Computed values

Compound & Space group & Theory & Result \\
\hline
VBaO3 & C2221 & r²SCAN+U shifted to the HSE06 gap & a-axis refractive index at 589 nm 2.64; refractive index along the b axis at 589 nm 2.70; index of refraction for c-polarized light (589 nm) 2.76 \\
CsAuTiSe3 & C2/m & r²SCAN+rVV10 & mean Cs Bader volume 39.7 Å3; mean Au Bader volume 27.5 Å3; mean Ti Bader volume 10.4 Å3; mean Se Bader volume 36.2 Å3 \\
KLiMnSe2 & I-4m2 & r2SCAN & electron mass m* in the basal (ab) plane 1.1 mₑ; effective electron mass in the c direction 4.1 mₑ \\
Ga4Rh2RuLa & R-3m & r2SCAN & N(E_F) 0.37 per eV per atom \\
CrBiGeO5 & P-1 & r²SCAN+U & elastic constant C24 15.7 GPa; elastic constant C25 11.0 GPa; elastic constant C26 -8.2 GPa; elastic constant C34 -33.9 GPa; elastic constant C35 8.6 GPa; elastic constant C36 -11.3 GPa \\
TaCs3Se4 & Pnma & r²SCAN+rVV10 & minimum Ta–Se interatomic distance 2.39 Å; minimum Cs–Se interatomic distance 3.53 Å \\
Ti2Ni5Ir & Pbam & r2SCAN & cell volume per atom 11.9 Å³ per atom \\
URh2K2Se6 & C2/m & r²SCAN+rVV10 & conduction-band density-of-states effective mass 2.3 mₑ; 300 K effective density of conduction-band states N_C 8.7e+19 per cm³; separation between the lowest conduction band and the next one of the same spin 0.28 eV; hole eff. mass 40 mₑ; DOS effective mass m*_DOS (holes) 15 mₑ; N_V (300 K) 1.5e+21 per cm³ \\